Hg2SnGeAsP3 (P1) was studied in DFT (r2SCAN), where its As–neighbour distance averaged over the 4 closest atoms equals 2.593 angstrom.